First-principles data

Q: What does r²SCAN give for tetragonal Ba8AgAu5 in I-4?
A: The stiffness coefficient c11 is 43.1 GPa, the stiffness coefficient c12 is 13.2 GPa, the stiffness coefficient c13 is 13.9 GPa, the stiffness coefficient c33 is 42.7 GPa, the stiffness coefficient c44 is 3.8 GPa and the stiffness coefficient c66 is 2.0 GPa.

Task: estimate the r²SCAN result for orthorhombic Sr2RhPdGa4 in Amm2.
Answer: stiffness coefficient c11 96.6 GPa, stiffness coefficient c12 68.2 GPa, stiffness coefficient c13 31.8 GPa, stiffness coefficient c22 126 GPa, stiffness coefficient c23 32.5 GPa and stiffness coefficient c33 74.9 GPa

Task: estimate the r2SCAN+rVV10 result for monoclinic BaPtAs2 in P2/m.
Answer: stiffness coefficient c44 33.5 GPa, stiffness coefficient c55 28.8 GPa, stiffness coefficient c66 64.2 GPa, stiffness coefficient c15 -17.0 GPa, stiffness coefficient c25 -30.2 GPa and stiffness coefficient c35 0.6 GPa

Task: estimate the r2SCAN+rVV10 result for orthorhombic Pb3O(BO3)F in Pbcm.
Answer: stiffness coefficient c11 56.4 GPa, stiffness coefficient c12 26.3 GPa, stiffness coefficient c13 38.1 GPa, stiffness coefficient c22 59.2 GPa, stiffness coefficient c23 36.8 GPa and stiffness coefficient c33 104 GPa

Task: estimate the r2SCAN+rVV10 result for orthorhombic CsErZnSe3 in Cmcm.
Answer: stiffness coefficient c11 74.3 GPa, stiffness coefficient c12 16.5 GPa, stiffness coefficient c13 12.2 GPa, stiffness coefficient c22 40.0 GPa, stiffness coefficient c23 12.5 GPa and stiffness coefficient c33 90.9 GPa

Task: estimate the r²SCAN result for trigonal Sr3Mg2Cu2P4 in P-3m1.
Answer: stiffness coefficient c11 140 GPa, stiffness coefficient c12 37.3 GPa, stiffness coefficient c13 31.5 GPa, stiffness coefficient c33 110 GPa, stiffness coefficient c44 46.5 GPa and stiffness coefficient c14 2.5 GPa

Q: What does r²SCAN give for YRuAl in Pnma?
A: The stiffness coefficient c44 is 52.4 GPa, the stiffness coefficient c55 is 39.8 GPa and the stiffness coefficient c66 is 32.5 GPa.

Q: What does r²SCAN give for Sr6CaHf(BO3)6 in R-3?
A: The stiffness coefficient c15 is 9.0 GPa.

Q: What does r2SCAN+U give for monoclinic AgFe(SeO4)2 in C2/m?
A: The stiffness coefficient c46 is 8.9 GPa.

Q: What does r²SCAN give for orthorhombic Nd2SnS5 in Pbam?
A: The stiffness coefficient c44 is 56.9 GPa, the stiffness coefficient c55 is 48.2 GPa and the stiffness coefficient c66 is 23.5 GPa.

Task: estimate the r²SCAN result for monoclinic SrPt(PO4)2 in C2/c.
Answer: stiffness coefficient c46 19.2 GPa

Task: estimate the r²SCAN result for monoclinic PdP2 in C2/c.
Answer: stiffness coefficient c46 -23.7 GPa

Q: What does r²SCAN give for rhombohedral Ti2Pd3Cu3 in R32?
A: The stiffness coefficient c11 is 230 GPa, the stiffness coefficient c12 is 122 GPa, the stiffness coefficient c13 is 166 GPa, the stiffness coefficient c33 is 188 GPa, the stiffness coefficient c44 is 73.9 GPa and the stiffness coefficient c14 is 38.6 GPa.

Task: estimate the r2SCAN+rVV10 result for orthorhombic AuAlS2 in Pccm.
Answer: stiffness coefficient c44 17.5 GPa, stiffness coefficient c55 15.1 GPa and stiffness coefficient c66 18.5 GPa

Q: What does r²SCAN give for orthorhombic Cr2FeIrN in Pmm2?
A: The stiffness coefficient c44 is 101 GPa, the stiffness coefficient c55 is 85.3 GPa and the stiffness coefficient c66 is 113 GPa.

Task: estimate the r2SCAN+rVV10 result for triclinic C5H4CdN10 in P-1.
Answer: stiffness coefficient c45 2.7 GPa, stiffness coefficient c46 2.1 GPa and stiffness coefficient c56 -0.8 GPa

Task: estimate the r²SCAN result for monoclinic LaMnZn11 in C2/m.
Answer: stiffness coefficient c46 1.4 GPa

Q: What does r2SCAN+rVV10 give for AgCuSb2Se4 in C2?
A: The stiffness coefficient c11 is 78.9 GPa, the stiffness coefficient c12 is 36.4 GPa, the stiffness coefficient c13 is 40.7 GPa, the stiffness coefficient c22 is 29.3 GPa, the stiffness coefficient c23 is 31.8 GPa and the stiffness coefficient c33 is 84.0 GPa.

Q: What does r2SCAN+U give for monoclinic BaCrF4 in C2/m?
A: The stiffness coefficient c46 is -3.0 GPa.

Q: What does r²SCAN give for orthorhombic InAsO4 in Cmcm?
A: The stiffness coefficient c11 is 233 GPa, the stiffness coefficient c12 is 63.9 GPa, the stiffness coefficient c13 is 69.9 GPa, the stiffness coefficient c22 is 85.7 GPa, the stiffness coefficient c23 is 50.3 GPa and the stiffness coefficient c33 is 141 GPa.

Q: What does r²SCAN give for Ca2ZrPt3Ge4 in P-4m2?
A: The stiffness coefficient c11 is 145 GPa, the stiffness coefficient c12 is 80.0 GPa, the stiffness coefficient c13 is 97.1 GPa, the stiffness coefficient c33 is 166 GPa, the stiffness coefficient c44 is 36.5 GPa and the stiffness coefficient c66 is 32.5 GPa.

Q: What does r2SCAN+U give for Cu2MnO5 in P-1?
A: The stiffness coefficient c24 is -32.1 GPa, the stiffness coefficient c25 is 20.1 GPa, the stiffness coefficient c26 is 24.0 GPa, the stiffness coefficient c34 is -27.6 GPa, the stiffness coefficient c35 is 49.2 GPa and the stiffness coefficient c36 is -8.1 GPa.

Task: estimate the r²SCAN result for cubic Ba2CdUO6 in Fm-3m.
Answer: stiffness coefficient c11 188 GPa, stiffness coefficient c12 78.0 GPa and stiffness coefficient c44 45.9 GPa

Q: What does r²SCAN give for ZrPd3 in Pm-3m?
A: The stiffness coefficient c11 is 269 GPa, the stiffness coefficient c12 is 146 GPa and the stiffness coefficient c44 is 99.0 GPa.